Calculated properties

an O vacancy in amorphous In-Zn oxide (In:Zn = 2:1), 168-atom sample no. 2
functional: HSE06 (relaxed in HSE06)
remark: a learned potential made the glass; not checked against measurements; the RPA puts such levels lower in energy
transition level below conduction band (+2/0, between each charge's most stable site): -0.64 eV

N_O defect in melt-quenched amorphous InGaZnO4 (quench rate: 3 K/ps), fourfold O site in the pristine host, with Ga at 1.85 Å and Zn at 2.03, 2.07 and 2.09 Å
functional: DFT (r2SCAN)
remark: a learned potential made the glass; not checked against measurements, and a related check on crystals missed; the RPA puts such levels lower in energy; one site in one model
transition level below conduction band (+1/-1): 0.67 eV

Cl occupying the oxygen site in amorphous 2:2:1 In-Ga-Zn oxide, in place of an O atom that had three In nearest neighbors at 2.04, 2.06 and 2.07 Å
functional: hybrid DFT (HSE06)
remark: a learned potential made the glass; not checked against measurements; one site in one model
transition level below conduction band (+1/-1): -0.71 eV

interstitial O in amorphous In-Ga-Zn oxide (In:Ga:Zn = 5:1:6), at a site where it rests at charge 0 as a peroxide ion, with O bonded to Zn at 2.00 Å, In at 2.18 Å, and O bonded to Zn at 2.05 Å, In at 2.20 Å, In at 2.34 Å
functional: DFT (r2SCAN)
remark: a learned potential made the glass; not checked against measurements, and a related check on crystals missed; a single hole may be bound too weakly; one site in one model; includes a lasting rearrangement of the glass
transition level below conduction band (0/-1): 0.57 eV
transition level below conduction band (-1/-2): 0.90 eV
transition level above valence band (0/-1): 0.56 eV
transition level above valence band (-1/-2): 0.23 eV

interstitial O2 in an amorphous In–Ga–Zn oxide with atomic ratio In:Ga:Zn = 1:4:1, site bordering a void, molecular O2 with S = 1 for q = 0, O–Zn bond length 2.44 Å, other O without metal bonds
functional: DD-PBE0
remark: a learned potential made the glass; not checked against measurements, and a related check on crystals missed; one site in one model
transition level below conduction band (0/-2): 1.44 eV
transition level below conduction band (0/-1): 1.13 eV
transition level below conduction band (-1/-2): 1.76 eV

an interstitial O2 molecule in amorphous In2O3, at a site beside a void where it rests at charge 0 as a triplet O2 molecule, with O bonded to no metal, and O bonded to In at 2.62 Å
functional: DFT (r2SCAN)
remark: a learned potential made the glass; not checked against measurements, and a related check on crystals missed; one site in one model
transition level below conduction band (0/-2): 0.08 eV

self-trapped-hole peroxide center with net charge +2 in amorphous In-Zn mixed oxide ([In]:[Zn] = 1:3), on atoms within a few Å of an O site at the top of the valence band, originally bonded to Zn at 1.96 Å, Zn at 2.03 Å, In at 2.17 Å, In at 2.18 Å
functional: DD-PBE0
remark: a learned potential made the glass; not checked against measurements, and a related check on crystals missed; one site in one model
transition level below conduction band (+2/0): 1.56 eV
transition level above valence band (+2/0): 1.22 eV

an interstitial O2 molecule in amorphous Ga-Zn oxide (Ga:Zn = 1:2), at a site beside a void where it rests at charge 0 as a triplet O2 molecule, with O bonded to no metal, and O bonded to no metal
functional: HISS
remark: a learned potential made the glass; not checked against measurements, and a related check on crystals missed; one site in one model
transition level below conduction band (0/-2): 1.09 eV
transition level below conduction band (0/-1): 1.04 eV
transition level below conduction band (-1/-2): 1.15 eV

Cl occupying the oxygen site in amorphous 3:1:1 In-Ga-Zn oxide, fourfold O site in the pristine host, with Zn at 2.07 Å and In at 2.12, 2.16 and 2.22 Å
functional: HISS
remark: a learned potential made the glass; not checked against measurements; one site in one model; the ion has left its site, so it's more like an interstitial near a neutral vacancy
transition level below conduction band (+1/-1): -0.90 eV

freestanding monolayer h-BN with Na substituted at the B site
functional: r2SCAN+rVV10+SOC
remark: the conduction band edge is a weakly bound state; such values missed their lab check
transition level below conduction band (+1/0): 5.70 eV
transition level below conduction band (0/-1): 2.38 eV
transition level below conduction band (-1/-2): 0.13 eV

interstitially incorporated O2 molecule in amorphous indium-gallium oxide (In:Ga molar ratio of 3:1), at a site beside a void where it rests at charge 0 as a triplet O2 molecule, with O bonded to In at 2.64 Å, and O bonded to In at 2.51 Å, In at 2.51 Å
functional: HISS
remark: a learned potential made the glass; not checked against measurements, and a related check on crystals missed; one site in one model; includes a lasting rearrangement of the glass
transition level below conduction band (0/-2): 1.27 eV
transition level below conduction band (0/-1): 1.94 eV
transition level below conduction band (-1/-2): 0.59 eV

F on O's site in amorphous In-Ga-Zn oxide (In:Ga:Zn = 3:2:1), at an O site originally bonded to Ga at 1.98 Å, Ga at 2.11 Å, In at 2.12 Å, In at 2.19 Å
functional: hybrid DFT (HSE06)
remark: a learned potential made the glass; not checked against measurements; one site in one model; in a larger cell the conduction band may take its electrons
transition level below conduction band (+1/-1): -0.96 eV

N occupying the oxygen site in amorphous 4:1:1 In-Ga-Zn oxide, per-site values, averaged
functional: DFT (r2SCAN)
remark: a learned potential made the glass; not checked against measurements, and a related check on crystals missed; the RPA puts such levels lower in energy
transition level below conduction band (+1/-1): 0.35 eV

N occupying the oxygen site in amorphous 3:1:2 In-Ga-Zn oxide, original local environment of the O site: 2 Zn at 1.93 and 2.22 Å, 2 In at 2.17 and 2.26 Å
functional: DFT (r2SCAN)
remark: a learned potential made the glass; not checked against measurements, and a related check on crystals missed; the RPA puts such levels lower in energy; one site in one model
transition level below conduction band (+1/-1): 0.29 eV

N_O defect in a-In-Zn-O (In/Zn = 1/5), at an O site with original Zn–O bond lengths of 1.94, 1.96, 1.96 and 2.03 Å
functional: hybrid DFT (HSE06)
remark: a learned potential made the glass; not checked against measurements, and a related check on crystals missed; a single hole may be bound too weakly; one site in one model
transition level below conduction band (+1/0): 0.78 eV
transition level below conduction band (0/-1): 0.82 eV
transition level above valence band (+1/0): 1.40 eV
transition level above valence band (0/-1): 1.36 eV

N on O's site in amorphous In-Ga oxide (In:Ga = 1:5), at an O site originally bonded to Ga at 1.84 Å, Ga at 1.90 Å, Ga at 1.98 Å
functional: hybrid DFT (HSE06)
remark: a learned potential made the glass; not checked against measurements, and a related check on crystals missed; the RPA puts such levels lower in energy; one site in one model; includes a lasting rearrangement of the glass
transition level below conduction band (+1/-1): 1.02 eV